Calculated properties

crystal	system	theory	remark	solution energy (taking up wurtzite InN and giving off wurtzite AlN) [eV per In]
isolated AlN(0001) slab of 7 cation planes built from the P6_3mc wurtzite phase	2×2 cell, with 3 × (OH⁻ added on the positive face and H⁺ added on the negative face), doped with 1 In for Al per 33 Å² cell, dopants in the outermost cation layer at the polarization's positive face	r2SCAN+rVV10	not checked against measurements	-0.490